Computed values

According to r²SCAN+rVV10, dimethylbis(methylcyclopentadienyl)hafnium adsorbed on a full inhibitor layer of aniline (bound by aniline + OH* → C6H6N* + H2O; 4.2 per nm²), less one molecule per cell, on amorphous HfO2 with 6.7 OH per nm² (1.19 nm² cell) (remark: one patch of a glass that a learned potential made) has a shortest H–C distance between the molecule and an inhibitor (H in the molecule, C in the inhibitor) of 2.67 angstrom, a Hf height of the precursor above the pristine layer's top heavy atom of 1.6 angstrom and an adsorbate net charge from Bader analysis of -0.01 e.

At the scalar-relativistic Hartree-Fock level, the Ge + Xe system (two neutral atoms in free space) (lowest-lying state found, central collision (b = 0), energy in the centre-of-mass frame) (remark: not checked against measurements) shows an apsis of the collision at 1000 eV of 0.666 angstrom and an apsis of the collision at 3000 eV of 0.470 angstrom.

At the PBEsol ΔSCF on r²SCAN+rVV10 geometries level, an N atom (in C6H19N3Sb; bonded to 2 C and Sb) of reacted Sb(NMe2)3 (turned into C6H19N3Sb (with H from the slab, on O)) on (101) face of alpha-cristobalite SiO2 carrying 4.9 hydroxyls per square nanometre as single silanols (at a coverage of 0.61/nm²) (remark: not checked against measurements; other products may be lower; less sure, as electrons probably drifted into a level that the hole pulls down) shows a core-level N 1s binding-energy shift (relative to N bonded to 2 C and Sb in gaseous Sb(NMe2)3) of 0.00 eV.

At the r²SCAN+rVV10 level, h-BN monolayer, free-standing, with a 21.8° tilt grain boundary of 5- and 7-membered rings with like-atom N-N bonds, and one Ag atom (where the adatom comes to rest after approaching the upper face) shows an atoms-in-molecules (AIM) charge on Ag of 0.02 e, a site-projected moment of Ag (Hirshfeld scheme) of 0.83 Bohr magnetons, a net spin moment of 1 Bohr magnetons and a minimum Ag–B separation of 2.70 angstrom.

At the r²SCAN+rVV10 on rev-vdW-DF2 geometries level, an ordered monolayer of the thiol C12H26S (R-SH → RS* + H*, R = dodecyl, H* on a surface anion) on bare AlN(10-10) surface (coverage 2.59 molecules nm⁻², 2 per surface cell) (remark: not checked against measurements) shows a per-molecule reaction energy ΔEr (from the uncoated surface and gaseous reactant, ΔEr < 0 favorable) of -4.10 eV.

At the RPBE//rev-vdW-DF2 level, the reaction CoCl2* + H* → CoCl* + HCl* on Si-terminated CoSi2(111) (remark: the saddle is only one stage's, and another may be higher; DFT didn't follow the whole path) shows an activation barrier with respect to the separately adsorbed reactants of 0.91 eV.

According to CCSD(T)//ωB97X-D3(BJ), dissociative electron capture by gaseous BF2I to give BFI + F⁻ (remark: not checked against measurements) has a thermodynamic threshold (T = 0 K) of 3.75 eV.

At the harmonic transition-state theory on RPBE//rev-vdW-DF2 level, Si3H8* → SiH3SiHSiH3* + H* on Si-terminated tetragonal MoSi2(112) with 16.9 preadsorbed Si atoms/nm² (simulation cell of 1.24 nm² in the surface plane) (remark: the layer has a lower arrangement that the search missed; the surface itself rearranges; counts from the reactant's rearranged layer) shows a log₁₀ of the surface reaction probability per collision from the gas phase at 300 °C of -13.4.

At the harmonic transition-state theory on rev-vdW-DF2 level, the reaction Ti(N(CH3)2)2(Cp)* → Ti(N(CH3)2)(Cp)* + N(CH3)2* on Si-terminated C49-TiSi2(021) (axes a < c < b) (remark: this method missed its lab check on barriers; the saddle has no imaginary mode on a rigid slab) shows a log10 of the forward rate constant in s⁻¹ at 200 °C of 11.0, a log10 of the forward rate constant in s⁻¹ at 300 °C of 11.2, a log10 of the forward rate constant in s⁻¹ at 400 °C of 11.4 and a log₁₀(k_−1/s⁻¹), reverse step, per site with θ = 1 for each reacting adsorbate, T = 300 °C of 3.5.

According to rev-vdW-DF2, the reaction Ti(N(CH3)2)2* → Ti(N(CH3)2)* + N(CH3)2* on Si-terminated TiSi(210) (axes b < c < a) (remark: this method missed its lab check; the saddle has no imaginary mode on a rigid slab) has a forward activation barrier from the adsorbed reactant of 1.10 eV.

According to scalar-relativistic r²SCAN, the Ir + Pb system (two neutral atoms in free space) (most stable electronic state found within the spin-unrestricted approach) has a number of spin-up minus spin-down electrons with the atoms 0.5 Å apart of 1, a number of spin-up minus spin-down electrons with the atoms 0.6 Å apart of 1, a number of spin-up minus spin-down electrons with the atoms 0.7 Å apart of 1, a number of spin-up minus spin-down electrons with the atoms 0.8 Å apart of 1, a number of spin-up minus spin-down electrons with the atoms 0.9 Å apart of 1 and a number of spin-up minus spin-down electrons with the atoms 1 Å apart of 1.

According to rev-vdW-DF2, CH2C(C)CH adsorbed on Al-terminated RuAl(100) precovered with 1.9 tmm per nm² (1.07 nm² cell, tmm: trimethylenemethane) has a Bader net charge Q_ads of -3.01 e, an adsorption-induced work function change of 0.24 eV and a highest harmonic wavenumber of the adsorbate of 3068 cm^-1.

According to ωB97X-D3(BJ), the gas-phase reaction MoO2Br2 + Si(OH)(OSiH3)3 → MoO2(OSi(OSiH3)3)Br + HBr (second reactant: a molecular model of a lone silanol; surface modeled: silica) has a change in entropy from reactants to products at 298 K and 1 bar of -56.0 J/(mol K) and a ZPE correction to ΔH_rxn of -8.6 kJ/mol.

At the HISS level, an H-occupied O vacancy in amorphous In-Ga oxide with In:Ga = 1:2 (Fermi level at the conduction-band minimum, relative to ½O2 and ½H2) (remark: a learned potential made the glass; not checked against measurements) shows a site-to-site variation (standard deviation) of ΔHf for the defect with charge +1 of 0.39 eV.

According to DFT-r2SCAN, an In atom (with a share of the trapped electrons; neighbours O at 2.27, 2.33 and 2.35 Å; nearest metal Zn at 3.32 Å; 1.66 Å from the defect) at an O vacancy (charge 0; the missing O was bonded to 2 In and 1 Ga; nearest metals In at 1.7 Å, In at 2.3 Å, Ga at 2.4 Å, Ga at 3.1 Å and Zn at 3.5 Å) in amorphous In-Ga-Zn oxide (In:Ga:Zn = 3:1:2) (remark: a learned potential made the glass; it may ionize in a larger cell) has a change in atomic-sphere s occupancy Δns (same atom, with the defect minus without) of 0.29.

At the LAK on r²SCAN geometries level, an O atom (bonded to 3 Ga; 3.68 Å from the defect) at an O vacancy holding one H (charge -1; as H on metal; the missing O was bonded to 1 In, 2 Ga and 1 Zn; nearest metals Ga at 1.8 Å, In at 2.0 Å, In at 2.2 Å, Zn at 2.5 Å and In at 3.2 Å) in In-Ga-Zn oxide (amorphous, 1:2:1 metal atomic ratio) (remark: such values missed their lab check; a learned potential made the glass; the structure isn't a minimum in HSE06; metals trap two of the electrons, and in HSE06 such forms are almost never as stable as charge +1) shows a ¹⁷O quadrupolar coupling constant C_Q of 4.96 MHz.

At the HISS level, O vacancy in the vicinity of the a-In2O3/a-HfO2 interface (with the Fermi level at the a-In2O3 VBM and O2 molecules as reference state, 0.7 Å into a-HfO2 from interface 2, bonds to 2 hafnium and 2 indium) (remark: one site in one model; a nearby site is lower; a lower state of another sort isn't counted; not converged with the cell's size; a lower structure may be missing; not checked against measurements) shows an E_f (q = +2) of -2.43 eV.

According to PBE0-D4//rev-vdW-DF2, solid Mo(iPr-guan)(C3H7N)Cl3 (C3H7N has SMILES CC(C)[N-2]) (P-1 molecular crystal, 2 f.u. per primitive unit cell, hypothetical packing using the W analogue as template, disorder reduced to one ordered configuration) (remark: the same calculation in rev-vdW-DF2 missed its lab check on differences between like compounds) has a static sublimation energy without vibrational contributions of 126.2 kJ/mol, a molar enthalpy of sublimation at T = 298 K, taken as the electronic sublimation energy minus 2RT of 121.3 kJ/mol and a van der Waals (D4) contribution to the static-lattice sublimation energy of 115.7 kJ/mol.

At the HSE06 on r²SCAN geometries level, an O atom (bonded to 1 In, 1 Ga and 1 Zn; 1.85 Å from the defect) at interstitial H (charge +1; as a hydroxyl; nearest metals Zn at 2.5 Å, Zn at 2.7 Å, Ga at 2.8 Å, In at 2.8 Å and In at 2.9 Å) in amorphous In-Ga-Zn oxide (In:Ga:Zn = 2:2:1) (remark: such values missed their lab check; a learned potential made the glass) shows a ¹⁷O quadrupolar coupling constant C_Q of 3.78 MHz.

At the optB86b-vdW on r²SCAN geometries level, Cu in solid solution in Ta2C in P-3m1, #164 (chemical-potential range limited by precipitation of the pure elements or by vacancies forming spontaneously, without other compounds as competing phases) (remark: not checked against measurements) shows an equilibrium interstitial diffusion activation energy Q in the Ta-rich limit, measured from its lowest-energy site of 3.89 eV and an equilibrium interstitial diffusion activation energy Q in the C-rich limit, measured from its lowest-energy site of 4.89 eV.

At the binary-encounter-Bethe (BEB) theory on Hartree-Fock orbitals with an ωB97M-V threshold level, gaseous WF2(NH2) (name: amidodifluorotungsten) (remark: not checked against measurements; Hartree-Fock's electronic state may differ from DFT's; a ground state's spin is unsure) shows a peak electron-impact total ionization cross section (TICS) of 8.96 Å² and an E(σ_max) for electron-impact ionization of 90 eV.

At the harmonic transition-state theory on RPBE//rev-vdW-DF2 level, the surface step Si3H8* + Cl* ⟶ SiH3SiH2SiH2* + HCl* on Mo3Si(110) terminated by Si shows a log10(kf/s⁻¹) at 200 °C, per site at unit coverages of 0.9, a log10(kf/s⁻¹) at 300 °C, per site at unit coverages of 3.0 and a log10(kf/s⁻¹) at 400 °C, per site at unit coverages of 4.5.

At the DFT-r2SCAN level, molybdenum vacancy in amorphous MoN (unweighted average over sites) (remark: not checked against measurements; a learned potential made the glass; sites were chosen for an easy hop of the host's atom) shows a ΔEf relative to bulk molybdenum of 1.66 eV.

According to r²SCAN-D4//ωB97X-D3(BJ), the electron-induced dipolar dissociation of gaseous GeCl2I into I⁻ and GeCl2⁺ (remark: not checked against measurements) has a thermodynamic threshold (T = 0 K) of 7.98 eV.